DFT results

r2SCAN+rVV10 and r2SCAN gives monoclinic Ag3In2GaSe6 in C2 an elastic stiffness C11 of 80.7 GPa, an elastic stiffness C12 of 50.2 GPa, an elastic stiffness C13 of 38.7 GPa, an elastic stiffness C22 of 63.3 GPa, an elastic stiffness C23 of 50.7 GPa and an elastic stiffness C33 of 81.8 GPa.

r2SCAN and PBEsol+U gives monoclinic MnSc2Se2S2 in Cm an elastic stiffness C46 of -0.4 GPa.

r2SCAN gives tetragonal LaAgMo2O8 in I-4 an elastic stiffness C11 of 127 GPa, an elastic stiffness C12 of 71.0 GPa, an elastic stiffness C13 of 56.9 GPa, an elastic stiffness C33 of 115 GPa, an elastic stiffness C44 of 22.8 GPa and an elastic stiffness C66 of 38.3 GPa.

r2SCAN+U and HSE06 gives monoclinic CaLaFeTiO6 in Pc an elastic stiffness C11 of 313 GPa, an elastic stiffness C12 of 126 GPa, an elastic stiffness C13 of 132 GPa, an elastic stiffness C22 of 286 GPa, an elastic stiffness C23 of 119 GPa and an elastic stiffness C33 of 301 GPa.

r2SCAN predicts that wurtzite ZnO has an elastic stiffness C11 of 210 GPa, an elastic stiffness C12 of 129 GPa, an elastic stiffness C13 of 114 GPa, an elastic stiffness C33 of 220 GPa and an elastic stiffness C44 of 38.0 GPa. Experimentally, ZnO (P63mc) has a C11 of 209.7 GPa (zincite, single crystal, 298 K), a C12 of 121.1 GPa (zincite, single crystal, 298 K), a C13 of 101.3 GPa (hexagonal, single crystal, 293 K, ultrasonic), a C33 of 218 GPa (zincite, single crystal, 298 K) and a C44 of 42.5 GPa (hexagonal (6mm), single crystal).

r2SCAN+rVV10 and r2SCAN predicts that Ba2MgBiSb in Cmc21 has an elastic stiffness C44 of 14.8 GPa, an elastic stiffness C55 of 24.5 GPa and an elastic stiffness C66 of 26.3 GPa.

r2SCAN predicts that monoclinic Ag4HgGe2S7 in Cc has an elastic stiffness C11 of 79.6 GPa, an elastic stiffness C12 of 40.5 GPa, an elastic stiffness C13 of 48.3 GPa, an elastic stiffness C22 of 61.8 GPa, an elastic stiffness C23 of 39.8 GPa and an elastic stiffness C33 of 76.3 GPa.

r2SCAN predicts that tetragonal Cu2BeSiS4 in I-42m has an elastic stiffness C11 of 133 GPa, an elastic stiffness C12 of 74.6 GPa, an elastic stiffness C13 of 74.3 GPa, an elastic stiffness C33 of 137 GPa, an elastic stiffness C44 of 59.9 GPa and an elastic stiffness C66 of 60.4 GPa.

r2SCAN predicts that stannite-type Cu2ZnSiS4 has an elastic stiffness C11 of 122 GPa, an elastic stiffness C12 of 73.7 GPa, an elastic stiffness C13 of 71.8 GPa, an elastic stiffness C33 of 119 GPa, an elastic stiffness C44 of 52.4 GPa and an elastic stiffness C66 of 52.2 GPa.

r2SCAN and HSE06 gives defect chalcopyrite MnGa2S4 an elastic stiffness C11 of 63.0 GPa, an elastic stiffness C12 of 29.7 GPa, an elastic stiffness C13 of 37.7 GPa, an elastic stiffness C33 of 67.2 GPa, an elastic stiffness C44 of 36.6 GPa and an elastic stiffness C66 of 31.1 GPa.

r2SCAN predicts that monoclinic SrMg3TiN4 in Cm has an elastic stiffness C46 of 4.0 GPa.

r2SCAN+U and HSE06 predicts that rhombohedral Mg2FeRuO6 in R3 has an elastic stiffness C15 of 5.3 GPa.

r2SCAN+rVV10 and r2SCAN predicts that orthorhombic CsHoSiS4 in P2_12_12_1 has an elastic stiffness C11 of 60.1 GPa, an elastic stiffness C12 of 16.6 GPa, an elastic stiffness C13 of 11.0 GPa, an elastic stiffness C22 of 77.6 GPa, an elastic stiffness C23 of 11.7 GPa and an elastic stiffness C33 of 51.8 GPa.

r2SCAN+rVV10 and r2SCAN gives MgCd2Se2S in Cmc21 an elastic stiffness C44 of 13.6 GPa, an elastic stiffness C55 of 13.6 GPa and an elastic stiffness C66 of 15.2 GPa.

r2SCAN+rVV10 and r2SCAN predicts that orthorhombic RbCu2TaTe4 in Ama2 has an elastic stiffness C11 of 47.4 GPa, an elastic stiffness C12 of 9.6 GPa, an elastic stiffness C13 of 13.3 GPa, an elastic stiffness C22 of 33.2 GPa, an elastic stiffness C23 of 17.7 GPa and an elastic stiffness C33 of 57.8 GPa.

r2SCAN+U and HSE06 predicts that orthorhombic FeAlO3 has an elastic stiffness C11 of 338 GPa, an elastic stiffness C12 of 145 GPa, an elastic stiffness C13 of 132 GPa, an elastic stiffness C22 of 320 GPa, an elastic stiffness C23 of 144 GPa and an elastic stiffness C33 of 309 GPa.

r2SCAN+rVV10 and r2SCAN predicts that Al2SbP in I-42d has an elastic stiffness C11 of 110 GPa, an elastic stiffness C12 of 53.5 GPa, an elastic stiffness C13 of 54.5 GPa, an elastic stiffness C33 of 109 GPa, an elastic stiffness C44 of 53.0 GPa and an elastic stiffness C66 of 52.1 GPa.

r2SCAN gives rhombohedral Ag3BiS3 in R3c an elastic stiffness C11 of 52.4 GPa, an elastic stiffness C12 of 30.3 GPa, an elastic stiffness C13 of 26.8 GPa, an elastic stiffness C33 of 32.0 GPa, an elastic stiffness C44 of 11.7 GPa and an elastic stiffness C14 of 0.3 GPa.

r2SCAN+rVV10 and r2SCAN gives Sr2ZnBiSb in Cmc21 an elastic stiffness C11 of 83.5 GPa, an elastic stiffness C12 of 29.3 GPa, an elastic stiffness C13 of 26.3 GPa, an elastic stiffness C22 of 62.6 GPa, an elastic stiffness C23 of 24.8 GPa and an elastic stiffness C33 of 35.3 GPa.

r2SCAN+U and HSE06 gives rhombohedral GdCr3(BO3)4 an elastic stiffness C11 of 378 GPa, an elastic stiffness C12 of 179 GPa, an elastic stiffness C13 of 118 GPa, an elastic stiffness C33 of 228 GPa, an elastic stiffness C44 of 67.9 GPa and an elastic stiffness C14 of 42.5 GPa.

r2SCAN predicts that monoclinic Y4O(NO3)(OH)9 in P2_1 has an elastic stiffness C44 of 33.9 GPa, an elastic stiffness C55 of 37.8 GPa, an elastic stiffness C66 of 37.2 GPa, an elastic stiffness C15 of 0.7 GPa, an elastic stiffness C25 of 2.0 GPa and an elastic stiffness C35 of 3.1 GPa.

r2SCAN predicts that monoclinic CuAlSeS in Cc has an elastic stiffness C46 of 0.3 GPa.

r2SCAN+U and HSE06 predicts that monoclinic Fe6OF11 in Cm has an elastic stiffness C44 of 26.8 GPa, an elastic stiffness C55 of 53.1 GPa, an elastic stiffness C66 of 27.8 GPa, an elastic stiffness C15 of -8.3 GPa, an elastic stiffness C25 of 32.8 GPa and an elastic stiffness C35 of -9.1 GPa.

r2SCAN predicts that orthorhombic Ge2ON2 in Imm2 has an elastic stiffness C44 of 55.3 GPa, an elastic stiffness C55 of 92.8 GPa and an elastic stiffness C66 of 21.8 GPa.

r2SCAN predicts that CaY4S7 in Cm has an elastic stiffness C11 of 121 GPa, an elastic stiffness C12 of 43.1 GPa, an elastic stiffness C13 of 54.1 GPa, an elastic stiffness C22 of 158 GPa, an elastic stiffness C23 of 41.2 GPa and an elastic stiffness C33 of 119 GPa.

r2SCAN predicts that monoclinic CuGe2P3 in Cc has an elastic stiffness C46 of -14.6 GPa.

r2SCAN gives monoclinic Pb4Zr3TiO12 in Pm an elastic stiffness C44 of 55.2 GPa, an elastic stiffness C55 of 69.3 GPa, an elastic stiffness C66 of 59.5 GPa, an elastic stiffness C15 of 15.9 GPa, an elastic stiffness C25 of 10.5 GPa and an elastic stiffness C35 of 15.4 GPa.

r2SCAN gives Ru2AsP3 in Pm an elastic stiffness C44 of 95.5 GPa, an elastic stiffness C55 of 168 GPa, an elastic stiffness C66 of 180 GPa, an elastic stiffness C15 of -4.1 GPa, an elastic stiffness C25 of -2.0 GPa and an elastic stiffness C35 of -7.0 GPa.

r2SCAN+U and HSE06 predicts that tetragonal CrHfNbO6 in P4_2nm has an elastic stiffness C11 of 285 GPa, an elastic stiffness C12 of 197 GPa, an elastic stiffness C13 of 156 GPa, an elastic stiffness C33 of 463 GPa, an elastic stiffness C44 of 109 GPa and an elastic stiffness C66 of 218 GPa.

r2SCAN predicts that Bi2CrO6 in Aea2 has an elastic stiffness C11 of 55.0 GPa, an elastic stiffness C12 of 15.3 GPa, an elastic stiffness C13 of -22.2 GPa, an elastic stiffness C22 of 123 GPa, an elastic stiffness C23 of 23.2 GPa and an elastic stiffness C33 of 88.8 GPa.

r2SCAN gives TlCd(NO2)3 in R3 an elastic stiffness C15 of 0.2 GPa.

r2SCAN+rVV10 and r2SCAN predicts that tetragonal Al2TeS2 in I4_1md has an elastic stiffness C11 of 71.8 GPa, an elastic stiffness C12 of 11.0 GPa, an elastic stiffness C13 of 17.8 GPa, an elastic stiffness C33 of 60.4 GPa, an elastic stiffness C44 of 25.9 GPa and an elastic stiffness C66 of 17.4 GPa.